First-principles data

We ran r2SCAN meta-GGA on VMo2S4 (P-1, triclinic) and found that its average DOS within approximately ±0.4 eV of the Fermi level is 0.366 states/eV per atom and its largest atomic spin magnetic moment is 2.024 Bohr magnetons.
When Se on the Te site (SeTe) in PdTeI (P4_2/mmc, tetragonal) (1 in 8) is calculated with WC (remark: doubtful), the average DOS within approximately ±0.4 eV of the Fermi level is 0.486 states/eV per atom.